CsCoHP3O10 (C2); r2SCAN+U; mean Bader charge (Cs) 0.94 e; mean Bader charge (Co) 1.92 e; mean Bader charge (H) 0.67 e; mean Bader charge (P) 3.88 e; mean Bader charge (O) -1.52 e
manganese disulphide (Fd$\bar{3}$m); r2SCAN meta-GGA; mean Bader charge (Mn) 1.35 e; mean Bader charge (S) -0.67 e
Ca$_3$Si$_3$O$_{10}$H$_2$ (P$\bar{1}$); r2SCAN meta-GGA; mean Bader charge (Ca) 1.64 e; mean Bader charge (H) 0.64 e; mean Bader charge (Si) 3.31 e; mean Bader charge (O) -1.61 e
intermetallic NbFeSn$_2$ (I4mm); r2SCAN meta-GGA; mean Bader charge (Nb) 0.67 e; mean Bader charge (Fe) -0.34 e; mean Bader charge (Sn) -0.17 e
Fr$_2$AgAmCl$_6$ (francium silver americium chloride) (Fm$\bar{3}$m); r2SCAN+rVV10; mean Bader charge (Fr) 0.89 e; mean Bader charge (Ag) 0.66 e; mean Bader charge (Am) 1.96 e; mean Bader charge (Cl) -0.73 e
Sc$_{12}$Ni$_6$Te (scandium nickel telluride) (Im$\bar{3}$); r2SCAN meta-GGA; mean Bader charge (Sc) 1.23 e; mean Bader charge (Ni) -2.02 e; mean Bader charge (Te) -1.81 e
intermetallic Fe$_4$Rh (I4/mmm); r2SCAN meta-GGA; mean Bader charge (Fe) 0.18 e; mean Bader charge (Rh) -0.70 e
double perovskite strontium aluminum tantalate (Fm$\bar{3}$m); r2SCAN meta-GGA; mean Bader charge (Sr) 1.62 e; mean Bader charge (Al) 2.60 e; mean Bader charge (Ta) 2.98 e; mean Bader charge (O) -1.47 e
AgKSbBr$_5$ (C2/c); r2SCAN+rVV10; mean Bader charge (K) 0.87 e; mean Bader charge (Ag) 0.49 e; mean Bader charge (Sb) 1.43 e; mean Bader charge (Br) -0.56 e
intermetallic MgTi$_3$Rh$_4$ (R$\bar{3}$m); r2SCAN meta-GGA; mean Bader charge (Mg) 1.58 e; mean Bader charge (Ti) 1.49 e; mean Bader charge (Rh) -1.51 e
PtInGa4 (P21/m); r2SCAN meta-GGA; mean Bader charge (Pt) -1.37 e; mean Bader charge (In) 0.51 e; mean Bader charge (Ga) 0.22 e
Nb$_3$SiN (Cmcm); r2SCAN meta-GGA; mean Bader charge (Nb) 1.03 e; mean Bader charge (Si) -1.36 e; mean Bader charge (N) -1.74 e
Cs$_2$PaPu$_2$Se$_6$ (cesium protactinium plutonium selenide) (C2/m); r2SCAN+rVV10; mean Bader charge (Cs) 0.80 e; mean Bader charge (Pa) 2.11 e; mean Bader charge (Pu) 1.74 e; mean Bader charge (Se) -1.20 e
CdHg$_2$GeF$_6$ (C2/m); r2SCAN+rVV10; mean Bader charge (Hg) 0.25 e; mean Bader charge (Cd) 1.25 e; mean Bader charge (Ge) 2.79 e; mean Bader charge (F) -0.76 e
intermetallic CaPd$_4$ (Imma); r2SCAN meta-GGA; mean Bader charge (Ca) 1.35 e; mean Bader charge (Pd) -0.34 e
Ca$_3$Pt$_8$Sb (calcium platinum antimonide) (R3m); r2SCAN meta-GGA; mean Bader charge (Ca) 1.43 e; mean Bader charge (Pt) -0.59 e; mean Bader charge (Sb) 0.41 e
Nb$_9$Mn$_2$Ge$_8$ (niobium manganese germanide) (Pnma); r2SCAN meta-GGA; mean Bader charge (Nb) 0.82 e; mean Bader charge (Mn) 0.48 e; mean Bader charge (Ge) -1.04 e
intermetallic Nb$_6$MoRu (Pm$\bar{3}$); r2SCAN meta-GGA; mean Bader charge (Nb) 0.47 e; mean Bader charge (Mo) -1.04 e; mean Bader charge (Ru) -1.75 e
NaLa2GaS5 (Cmc21); r2SCAN meta-GGA; mean Bader charge (Na) 0.85 e; mean Bader charge (La) 1.94 e; mean Bader charge (Ga) 1.28 e; mean Bader charge (S) -1.20 e
intermetallic HfTaGa (Fmmm); r2SCAN meta-GGA; mean Bader charge (Hf) 1.12 e; mean Bader charge (Ta) 0.21 e; mean Bader charge (Ga) -1.33 e
C$_6$H$_5$N$_3$O$_3$ (P2$_1$/c); r2SCAN+rVV10; mean Bader charge (C) 0.37 e; mean Bader charge (H) 0.25 e; mean Bader charge (O) -0.57 e; mean Bader charge (N) -0.58 e
intermetallic Ni$_6$PtCu$_2$ (C2/m); r2SCAN meta-GGA; mean Bader charge (Ni) 0.07 e; mean Bader charge (Pt) -0.67 e; mean Bader charge (Cu) 0.12 e
Ca$_2$NiN$_2$ (calcium nickel nitride) (C2/m); r2SCAN meta-GGA; mean Bader charge (Ca) 1.42 e; mean Bader charge (Ni) 0.36 e; mean Bader charge (N) -1.60 e
intermetallic Ti$_6$CrIr$_5$ (Cmmm); r2SCAN meta-GGA; mean Bader charge (Ti) 1.48 e; mean Bader charge (Cr) -0.24 e; mean Bader charge (Ir) -1.73 e
SeF (P1); r2SCAN+rVV10; mean Bader charge (Se) 0.64 e; mean Bader charge (F) -0.64 e
chromium tetraphosphide (C2/c); r2SCAN meta-GGA; mean Bader charge (Cr) 0.93 e; mean Bader charge (P) -0.23 e
Sc2RhAs2 (P63/mmc); r2SCAN meta-GGA; mean Bader charge (Sc) 1.62 e; mean Bader charge (Rh) -0.87 e; mean Bader charge (As) -1.19 e
Li$_2$NiH$_6$ (lithium nickel hydride) (Fm$\bar{3}$m); r2SCAN meta-GGA; mean Bader charge (Li) 0.90 e; mean Bader charge (Ni) 0.20 e; mean Bader charge (H) -0.34 e
TlAsOF$_4$ (P2$_1$/c); r2SCAN meta-GGA; mean Bader charge (Tl) 0.94 e; mean Bader charge (As) 3.10 e; mean Bader charge (O) -1.17 e; mean Bader charge (F) -0.72 e
SrTcBr$_6$ (strontium technetium bromide) (C2/m); r2SCAN+rVV10; mean Bader charge (Sr) 1.61 e; mean Bader charge (Tc) 1.44 e; mean Bader charge (Br) -0.51 e
Cs$_4$U$_3$Mo$_3$O$_{20}$ (cesium uranium molybdenum oxide) (P1); r2SCAN meta-GGA; mean Bader charge (Cs) 0.92 e; mean Bader charge (U) 3.05 e; mean Bader charge (Mo) 2.72 e; mean Bader charge (O) -1.05 e
Cu$_3$Sr$_2$O$_2$Se$_2$ (I4/mmm); r2SCAN meta-GGA; mean Bader charge (Sr) 1.54 e; mean Bader charge (Cu) 0.56 e; mean Bader charge (O) -1.32 e; mean Bader charge (Se) -1.06 e